DFT results

crystal, symmetry, case, method, unit-cell parameter a [Å], unit-cell edge length c [Å], average of the 10 shortest interatomic distances from the doping site [Å], atomic volume change ΔΩ/Ω0 [%]
tetragonal yttrium dicarbide, I4/mmm, "substitutional Ta on the Y site, 1 out of 8", DFT-PBEsol, 3.559, 6.092, 2.413, -4.430